When TiPdRhGa in I-4m2 is calculated with DFT (r2SCAN), the DOS within ~0.2 eV of E_F is 0.362 states/eV per atom, the Fermi velocity averaged over the Fermi surface is 2.533 10⁵ m/s, the intraband plasma frequency ω_p (isotropic average) is 2.018 eV, the in-plane Drude plasma frequency is 1.560 eV, the c-axis Drude plasma frequency is 2.712 eV and the orientation-averaged ρλ product is 43.31 10⁻¹⁶ Ω m².

When V2GaC in P63/mmc (+3% biaxial strain in the (0001) plane, other dimensions held) is calculated with r²SCAN+SOC, the DOS within ~0.2 eV of E_F is 0.589 states/eV per atom, the E_strained − E_unstrained is 26.44 meV/atom and the mean in-plane normal stress in the tension-positive convention is 11.31 GPa.

When CaCd2GeSi in I4mm (cell parameters taken from CaAg2GeSi) is calculated with HSE12+SOC, the DOS within ~0.2 eV of E_F is 0.206 states/eV per atom.

We ran WC on BaLaCu2Bi2 in P-3m1 and found that its DOS within ~0.2 eV of E_F is 0.555 states/eV per atom.

As measured, unstrained Ta (Im-3m) has a plasma energy of 6.2 eV. When body-centered cubic tantalum metal (+2.25% [110]/[001] shear strain) is calculated with DFT (LDA), the DOS within ~0.2 eV of E_F is 1.327 states/eV per atom, the Fermi velocity averaged over the Fermi surface is 6.163 10⁵ m/s, the intraband plasma frequency ω_p (isotropic average) is 9.402 eV, the orientation-averaged ρλ product is 4.001 10⁻¹⁶ Ω m², the E_strained − E_unstrained is 2.303 meV/atom and the shear stress component is 1.798 GPa.

We ran SG4 on BaAsF in Cmcm (remark: doubtful) and found that its DOS within ~0.2 eV of E_F is 0.157 states/eV per atom.

We ran M06-SX on Ag2GeSTe2 in P3m1 and found that its DOS within ~0.2 eV of E_F is 0.439 states/eV per atom.

When In2SbTe in P4/mmm is calculated with WC, the DOS within ~0.2 eV of E_F is 0.339 states/eV per atom and the Fermi velocity averaged over the Fermi surface is 9.878 10⁵ m/s.

When RhZn2Ga in P63/mmc is calculated with hybrid DFT (HSE06), the DOS within ~0.2 eV of E_F is 0.384 states/eV per atom.

When AuNiIn in F-43m is calculated with DFT (r2SCAN), the DOS within ~0.2 eV of E_F is 0.645 states/eV per atom and the Fermi velocity averaged over the Fermi surface is 6.539 10⁵ m/s.

When MgHfPtZn in F-43m ((001) plane strained biaxially by +0.75%) is calculated with DFT (r2SCAN), the DOS within ~0.2 eV of E_F is 0.426 states/eV per atom, the Fermi velocity averaged over the Fermi surface is 4.530 10⁵ m/s, the E_strained − E_unstrained is 0.596 meV/atom and the mean in-plane normal stress in the tension-positive convention is 0.830 GPa.

We ran DFT (LDA) on Ta2Ge in I4/mmm and found that its DOS within ~0.2 eV of E_F is 0.475 states/eV per atom and its Fermi velocity averaged over the Fermi surface is 5.468 10⁵ m/s.

When Mg4Sc4ZnNi in Cmmm is calculated with DFT (r2SCAN), the DOS within ~0.2 eV of E_F is 0.676 states/eV per atom.

When MgHgMo2N4 in P-3m1 is calculated with optB88-vdW, the DOS within ~0.2 eV of E_F is 0.387 states/eV per atom.

When La4P3Se in I4/mmm (cell parameters taken from Y4P3Se) is calculated with vdW-DF, the DOS within ~0.2 eV of E_F is 0.243 states/eV per atom.

We ran PBEsol+SOC on Mg2Co3Ga in R-3m ((0001) plane strained biaxially by -1%) and found that its DOS within ~0.2 eV of E_F is 0.848 states/eV per atom, its highest spin magnetic moment among all atomic sites is 1.307 μ_B and its maximum absolute site-resolved orbital moment m_orb is 0.084 μ_B.